DFT results

* high quartz (SiO2): PBE (remark: doubtful: it includes the strain energy of another functional's geometry) E − E(Pccn) -5.02 meV per atom